Calculated properties

Task: estimate the TASK on r2SCAN geometries result for 4H-SiC (P63mc) with B on 6.25% of the Si sites (3.0×10²¹ cm⁻³) (periodic array of neutral dopants, site beside 4 C (hexagonal), at the undoped r2SCAN lattice, site symmetry 3m, no spin-orbit coupling) (remark: not checked against measurements; another form is close in energy, and other methods may prefer it).
Answer: shift of the valence band edge on doping (aligned at the host's cores) 0.341 eV, spectral weight kept by the valence band edge 86 %, share of the valence band edge on B 3.3 %, shift of the conduction band edge on doping (aligned at the host's cores) 0.244 eV, spectral weight kept by the conduction band edge 99 % and share of the conduction band edge on B 0.6 %

Q: What does LAK on r2SCAN geometries give for an O atom (bonded to 4 Zn; 1.93 Å from the defect) at interstitial H (charge +1; as a hydroxyl; nearest metals Zn at 2.5 Å, Zn at 2.5 Å, Zn at 2.5 Å, Zn at 2.6 Å and Zn at 2.7 Å) in non-crystalline In-Zn oxide of metal composition In:Zn = 1:5 (remark: such values missed their lab check; a learned potential made the glass)?
A: The quadrupole coupling C_Q of ¹⁷O is -1.92 MHz.

Q: What does r2SCAN+rVV10 give for O2/β-Mo2N(001) (clean surface) (coverage 0.69 per nm², intact) (remark: this method missed its lab check; the surface is metastable, as it has a lower form; at best metastable, as a reacted form is lower in r2SCAN+rVV10)?
A: The adsorption energy (negative if bound) is -2.95 eV.

Task: estimate the r2SCAN meta-GGA result for an O atom (bonded to 1 Ga and 2 Zn at 1.88 to 2.08 Å) in amorphous mixed oxide of indium, gallium and zinc in the atomic proportions 1:1:2 (defect-free, quenched sample 4) (remark: such values missed their lab check; a learned potential made the glass).
Answer: quadrupole coupling C_Q of ¹⁷O 4.46 MHz and field-gradient asymmetry η 0.32